Simulation summary

trigonal ordered Mo₀.₅W₀.₅SiC₂ (P3m1) / HSE / theoretical band gap: 0.00 eV
orthorhombic ordered Sr₀.₅Ca₀.₅SbO₂Cl (Amm2) / GGA-PBEsol / static dielectric constant: 14.9
orthorhombic NiCaC₂ (Amm2) / MACE-MPA-0 (machine-learned potential) / volume: 13.0 Å³ per atom
tetragonal GdOF (gadolinium oxyfluoride) (P4/nmm) / GGA-PBEsol / volume: 12.0 Å³ per atom